DFT results

Ca2SnSb (Amm2, No. 38), +2.4% biaxial strain parallel to (010) by DFT-PBEsol → density of states within about 0.2 eV of the Fermi level 0.623 states/eV per atom, mean Fermi velocity 4.811 10⁵ m/s, mean in-plane stress, positive in tension 1.734 GPa
BN (Fmm2, No. 42) by vdW-DF-cx → computed band gap 3.4 eV [measured: BN (hexagonal, P63/mmc): band gap = 5.9 eV (direct)]
ordered Ga0.125Al0.875N (Cm, No. 8), at 2.5 GPa by DFT-PBEsol → electron effective mass 0.30 m_e
CaNi4B (P6/mmm, No. 191) by DFT-PBE → largest spin moment on one atom 0.000 μB